CuS2 (Pnnm, #58)
functional: r²SCAN
Cu 3d electron count per atom (filled states): 9.6
DOS-weighted average of E − EF over occupied Cu 3d states: -2.78 eV
S 3p electron count per atom (filled states): 4.4
DOS-weighted average of E − EF over occupied S 3p states: -4.52 eV

HfCrAl6 (P4/mmm, #123)
functional: r²SCAN
μ0M: 0.30 T
spin polarization at the Fermi level: -7 %

Tl2Pu2Br7 (Cmmm, #65)
functional: r²SCAN+U
theoretical total gap width in the non-metallic spin channel: 3.84 eV

Rb2CoF6 (Fm-3m, #225)
functional: r²SCAN+U
theoretical electronic band gap: 2.4 eV

La4InSbN (Cmcm, #63)
functional: r²SCAN+rVV10
ρλ product along the least favorable axis: 49.2 ×10⁻¹⁶ Ω m²
current spin polarization: 3 %

Y2Co2Ru (C2/c, #15)
functional: r²SCAN
μ0M: 0.35 T
spin polarization at the Fermi level: -26 %

CoPd2O6 (P-31m, #162)
functional: r²SCAN+U+rVV10
elastic shear modulus: 50.8 GPa
E-modulus: 126 GPa
transverse contraction ratio: 0.24
density: 6.30 g/cc
bulk modulus: 46.1 GPa
universal elastic anisotropy index: 9.3

SrRuAs2 (P4/nmm)
functional: r²SCAN
hyperbolic bandwidth: 1.07 eV
mean interband ε″ (800–2500 nm): 10